DFT-r2SCAN gives Sr2IrGa6 in P-3m1 a Bader partial charge averaged over Sr sites of 1.32 e, a Bader partial charge averaged over Ir sites of -1.37 e and a Bader partial charge averaged over Ga sites of -0.21 e. DFT-r2SCAN predicts that CaMg30SnO32 in P4/mmm has a Bader partial charge averaged over Ca sites of 1.47 e, a Bader partial charge averaged over Mg sites of 1.74 e, a Bader partial charge averaged over Sn sites of 1.36 e and a Bader partial charge averaged over O sites of -1.72 e. r2SCAN+rVV10 gives Sr2CeHgS5 in Cmc21 a Bader partial charge averaged over Sr sites of 1.56 e, a Bader partial charge averaged over Ce sites of 1.94 e, a Bader partial charge averaged over Hg sites of 0.48 e and a Bader partial charge averaged over S sites of -1.11 e. r2SCAN+U+rVV10 predicts that MnInCl₆ in C2, No. 5 has a Bader partial charge averaged over Mn sites of 1.61 e, a Bader partial charge averaged over In sites of 1.74 e and a Bader partial charge averaged over Cl sites of -0.56 e. DFT-r2SCAN gives Rh₄AsP in R3̄m, No. 166 a Bader partial charge averaged over Rh sites of -0.07 e, a Bader partial charge averaged over As sites of 0.23 e and a Bader partial charge averaged over P sites of 0.06 e. DFT-r2SCAN predicts that BaGeB₂Se₆ in P1, No. 1 has a Bader partial charge averaged over Ba sites of 1.52 e, a Bader partial charge averaged over Ge sites of 0.96 e, a Bader partial charge averaged over B sites of 0.80 e and a Bader partial charge averaged over Se sites of -0.68 e. DFT-r2SCAN gives NiInS2 in Cc a Bader partial charge averaged over Ni sites of 0.56 e, a Bader partial charge averaged over In sites of 1.24 e and a Bader partial charge averaged over S sites of -0.90 e. DFT-r2SCAN predicts that Ca2NiPdSn4 in Amm2 has a Bader partial charge averaged over Ca sites of 1.37 e, a Bader partial charge averaged over Ni sites of -0.63 e, a Bader partial charge averaged over Pd sites of -1.03 e and a Bader partial charge averaged over Sn sites of -0.27 e. DFT-r2SCAN gives Ag₂BiScSe₄ in P2/m, No. 10 a Bader partial charge averaged over Ag sites of 0.44 e, a Bader partial charge averaged over Bi sites of 1.14 e, a Bader partial charge averaged over Sc sites of 1.81 e and a Bader partial charge averaged over Se sites of -0.96 e. r2SCAN+rVV10 predicts that Ta₂MoSe₆ in C2/m, No. 12 has a Bader partial charge averaged over Ta sites of 1.76 e, a Bader partial charge averaged over Mo sites of 0.89 e and a Bader partial charge averaged over Se sites of -0.73 e. DFT-r2SCAN predicts that MnHf₃Se₆ in R3̄, No. 148 has a Bader partial charge averaged over Mn sites of 1.06 e, a Bader partial charge averaged over Hf sites of 1.94 e and a Bader partial charge averaged over Se sites of -1.14 e. DFT-r2SCAN predicts that LaY₃Mn₄Si₄ in P4mm, No. 99 has a Bader partial charge averaged over La sites of 1.17 e, a Bader partial charge averaged over Y sites of 1.50 e, a Bader partial charge averaged over Mn sites of 0.31 e and a Bader partial charge averaged over Si sites of -1.73 e. DFT-r2SCAN gives Sc₂AuAl in P4/mmm, No. 123 a Bader partial charge averaged over Sc sites of 1.49 e, a Bader partial charge averaged over Au sites of -1.69 e and a Bader partial charge averaged over Al sites of -1.29 e. DFT-r2SCAN predicts that CaMnAs₂ in P4/nmm, No. 129 has a Bader partial charge averaged over Ca sites of 1.43 e, a Bader partial charge averaged over Mn sites of 0.70 e and a Bader partial charge averaged over As sites of -1.07 e. DFT-r2SCAN predicts that BaPd2SnAs in I4/mmm has a Bader partial charge averaged over Ba sites of 1.30 e, a Bader partial charge averaged over Pd sites of -0.53 e, a Bader partial charge averaged over Sn sites of 0.23 e and a Bader partial charge averaged over As sites of -0.47 e. DFT-r2SCAN gives LaRu₂As₂ in P4/nmm, No. 129 a Bader partial charge averaged over La sites of 1.56 e, a Bader partial charge averaged over Ru sites of -0.39 e and a Bader partial charge averaged over As sites of -0.39 e. r2SCAN+rVV10 gives C₁₀H₁₃NO₅Rh in P1̄, No. 2 a Bader partial charge averaged over N sites of -1.30 e, a Bader partial charge averaged over H sites of 0.11 e, a Bader partial charge averaged over Rh sites of 1.07 e, a Bader partial charge averaged over C sites of 0.47 e and a Bader partial charge averaged over O sites of -1.18 e. DFT-r2SCAN predicts that YMgGa4 in Immm has a Bader partial charge averaged over Y sites of 1.52 e, a Bader partial charge averaged over Mg sites of 1.53 e and a Bader partial charge averaged over Ga sites of -0.76 e. r2SCAN+U gives MgFe₃(P₂O₇)₂ in P2₁/c, No. 14 a Bader partial charge averaged over Mg sites of 1.81 e, a Bader partial charge averaged over Fe sites of 1.54 e, a Bader partial charge averaged over P sites of 3.88 e and a Bader partial charge averaged over O sites of -1.57 e. r2SCAN+rVV10 predicts that Rb₃Nb₂Br₉ in P6₃/mmc, No. 194 has a Bader partial charge averaged over Rb sites of 0.87 e, a Bader partial charge averaged over Nb sites of 1.60 e and a Bader partial charge averaged over Br sites of -0.65 e. DFT-r2SCAN gives Sc2Bi in I4/mmm a Bader partial charge averaged over Sc sites of 1.04 e and a Bader partial charge averaged over Bi sites of -2.09 e. r2SCAN+rVV10 gives C3H5N9O3 in P21 a Bader partial charge averaged over C sites of 0.99 e, a Bader partial charge averaged over H sites of 0.43 e, a Bader partial charge averaged over O sites of -0.72 e and a Bader partial charge averaged over N sites of -0.32 e. r2SCAN+U+rVV10 predicts that hohmannite (Fe2O(SO4)2·8H2O) in P-1 has a Bader partial charge averaged over Fe sites of 2.01 e, a Bader partial charge averaged over H sites of 0.64 e, a Bader partial charge averaged over S sites of 4.10 e and a Bader partial charge averaged over O sites of -1.32 e. DFT-r2SCAN gives Sc₈PSe₄S₃ in R3̄m, No. 166 a Bader partial charge averaged over Sc sites of 1.62 e, a Bader partial charge averaged over P sites of -2.08 e, a Bader partial charge averaged over Se sites of -1.44 e and a Bader partial charge averaged over S sites of -1.70 e. DFT-r2SCAN predicts that CePd₂Si in Pnma, No. 62 has a Bader partial charge averaged over Ce sites of 1.53 e, a Bader partial charge averaged over Pd sites of -0.76 e and a Bader partial charge averaged over Si sites of -0.01 e. r2SCAN+rVV10 predicts that CsRb3In2I6 in C2/m has a Bader partial charge averaged over Cs sites of 0.80 e, a Bader partial charge averaged over Rb sites of 0.82 e, a Bader partial charge averaged over In sites of 0.65 e and a Bader partial charge averaged over I sites of -0.76 e. DFT-r2SCAN gives Ca4AuSn3 in Pmm2 a Bader partial charge averaged over Ca sites of 1.38 e, a Bader partial charge averaged over Au sites of -1.70 e and a Bader partial charge averaged over Sn sites of -1.27 e. r2SCAN+rVV10 gives Hg₂NbF₆ in P3̄1m, No. 162 a Bader partial charge averaged over Hg sites of 0.47 e, a Bader partial charge averaged over Nb sites of 3.16 e and a Bader partial charge averaged over F sites of -0.68 e. r2SCAN+rVV10 gives Rb2OsBr6 in I4/mmm a Bader partial charge averaged over Rb sites of 0.86 e, a Bader partial charge averaged over Os sites of 1.14 e and a Bader partial charge averaged over Br sites of -0.48 e. DFT-r2SCAN gives CaAu₂Si in Cmcm, No. 63 a Bader partial charge averaged over Ca sites of 1.47 e, a Bader partial charge averaged over Au sites of -1.02 e and a Bader partial charge averaged over Si sites of 0.57 e. DFT-r2SCAN gives Ba₂SrZn₂ in P4/mbm, No. 127 a Bader partial charge averaged over Ba sites of 0.99 e, a Bader partial charge averaged over Sr sites of 0.79 e and a Bader partial charge averaged over Zn sites of -1.38 e. DFT-r2SCAN predicts that YbPb in P4/mmm, No. 123 has a Bader partial charge averaged over Yb sites of 1.24 e and a Bader partial charge averaged over Pb sites of -1.24 e.